LDA gives the (100) face of monoclinic Ge3Si (#11) (H-terminated 13.7 Å slab) an electron affinity (EA) of 3.85 eV. r²SCAN gives neutral H(i) in triclinic Sn3Ge3Se2Te4 (#1) (24 atoms per supercell, pure elements as reference) (remark: doubtful: it includes the strain energy of another functional's geometry) a formation enthalpy of 1.20 eV. PET-OMAD-S (machine-learned potential) gives tetragonal La5Se4S (#139) (remark: without LO-TO splitting) a highest Γ-point phonon frequency of 245 cm-1. HSEsol predicts that neutral Ti(Ga) in tetragonal MgTiGa2 (#123) (32-atom supercell) has a mean density of states in a window of roughly ±0.4 eV centred on E_F of 0.358 states/eV per atom. LDA predicts that Ba4NaAgLi2Te4F4 (I-42m) has a directionally averaged hole effective mass (harmonic mean) of 0.614 m₀. GW (G₀W₀@HSE06) predicts that monoclinic Zr2GeSiO8 (#10) has a computed band gap of 3.79 eV. HSE06 predicts that neutral Cd(i) in orthorhombic Cd8S7Se (#25) (32 atoms per supercell, pure elements as reference) (remark: doubtful: it includes the strain energy of another functional's geometry) has a formation enthalpy of 3.10 eV. HISS gives Lu2Au2In (P4/mbm) (remark: doubtful) a mean density of states in a window of roughly ±0.2 eV centred on E_F of 0.443 states/eV per atom. r²SCAN gives BaCuBiSe3 (P-1) a computed maximum gap around the Fermi energy of 0.833 eV and a computed occupied-unoccupied gap of 0.833 eV. r²SCAN gives Ta substituting for Zr in Zr2Ni2GeSb (Fdd2) (1 in 8) a substitution energy E_sub of 2.14 eV. PET-OMAD-S (machine-learned potential) predicts that a neutral Sn vacancy (next to 4 Sn) in Sn3Si5 (P3m1) (32-atom cell, Sn-rich) has a formation enthalpy of -0.28 eV. GGA-PBEsol predicts that the (110) face of tetragonal Ta5Nb4Ru (#123) (9.1 Å thick) has a surface energy γ of 2.55 J/m². r²SCAN predicts that monoclinic Sc4AsTe2Se2 (#12) has a formation energy from the elements of -1.59 eV per atom. GGA-PBEsol predicts that the (11-20) face of rhombohedral NdAlH6 (#166) (15.7 Å thick) (remark: doubtful) has a total magnetic moment per atom of 0.23 μ_B/atom. DD-r2SCANH gives Te(Br) in rhombohedral KIBr2 (#166) (sublattice concentration 1/14) a computed occupied-unoccupied gap of 2.354 eV, a total spin magnetic moment of the cell of 1 Bohr magnetons and a maximum site-projected spin moment of 0.585 Bohr magnetons. r²SCAN predicts that rhombohedral HfPd4Al3 (#166) has a formation energy from the elements of -0.83 eV per atom. SevenNet-l3i5 (machine-learned potential) gives Nb8Mn3Fe5 (Pm-3m) a Voigt–Reuss–Hill shear modulus of 37.15 GPa, an aggregate Young's modulus Y (VRH) of 104.8 GPa, a stiffness matrix element C11 of 249.2 GPa, a stiffness matrix element C12 of 170.5 GPa, a stiffness matrix element C44 of 35.77 GPa and an ω_max(Γ) of the simulation cell of 237.2 cm-1. GGA-PBEsol predicts that Mn(Cu) in rhombohedral Ca2Pt3Cu (#166) (sublattice concentration 1/4) has a mean density of states in a window of roughly ±0.4 eV centred on E_F of 0.514 states/eV per atom, a spin polarisation in the vicinity of the Fermi level of 2.03 %, a total spin magnetic moment of the cell of 3.813 Bohr magnetons and a maximum site-projected spin moment of 3.470 Bohr magnetons. r²SCAN predicts that Ga(Cd) in tetragonal CdZn4O5 (#119) (sublattice concentration 1/5) has a substitution energy E_sub of -1.59 eV. r²SCAN predicts that Y3NiLiCuAl3 (P-62c) (remark: doubtful: it includes the strain energy of another functional's geometry) has a mixing enthalpy with respect to P-62m Y3NiCu2Al3 and P-62m Y3NiLi2Al3 of 9.259 meV/atom. MACE-MPA-0 (machine-learned potential) predicts that the (001) face of scheelite-type ErCrO4 (5.6 Å thick) has a surface energy γ of 0.67 J/m². r²SCAN predicts that the (10-10) face of hexagonal Zr6CuAs2 (#189) (12.8 Å thick) has a work function of 3.66 eV. r²SCAN predicts that rhombohedral GaF3 (#166) (remark: doubtful: two programs disagree under PBEsol) has a Poisson's ratio from the Hill-averaged bulk and shear moduli of 0.292, a polycrystalline longitudinal sound velocity of 7.360 km/s and a polycrystalline shear wave velocity of 3.989 km/s. GGA-PBEsol gives the (100) face of tetragonal Cs2TeCl4Br2 (#139) (7.5 Å thick) a surface energy γ of 0.08 J/m². HSE06 predicts that neutral V(O) in cubic Ba2HfFeO6 (#225) (30-atom supercell) has a mean density of states in a window of roughly ±0.4 eV centred on E_F of 0.094 states/eV per atom, a spin polarisation in the vicinity of the Fermi level of 98.59 %, a total spin magnetic moment of the cell of 14 Bohr magnetons and a maximum site-projected spin moment of 4.065 Bohr magnetons. GGA-PBEsol gives Ta2WMoP4 (P-6m2) a volume of 14.8 Å³ per atom. HSE06 gives the (11-20) face of trigonal KNaCd2Sb2 (#164) (7.2 Å thick) an average nearest-neighbor distance of 3.013 Å, a vertical distance between the film's topmost and bottommost nuclei of 5.262 Å and a closest atom–atom distance of 2.816 Å. GGA-PBEsol predicts that neutral Hf(Fe) in rhombohedral Hf2V3Fe (#166) (24 atoms per supercell, pure elements as reference) has a formation enthalpy of 2.15 eV. N12-SX predicts that the (100) face of tetragonal NaBaAgSnSe4 (#82) (3.7 Å thick) has a computed band gap of 2.78 eV. GGA-PBEsol gives the (101) surface of Ti4CoAg (P4/mmm) (11.3 Å film) a total magnetic moment per atom of 0.00 μ_B/atom. r²SCAN predicts that a neutral Li interstitial in AgBiW2O8 (I-4) (24-atom cell) has a computed maximum gap around the Fermi energy of 2.579 eV and a computed occupied-unoccupied gap of 0.000 eV. HISS predicts that tetragonal Sr8ZnBi5 (#82) has a mean density of states in a window of roughly ±0.4 eV centred on E_F of 0.345 states/eV per atom.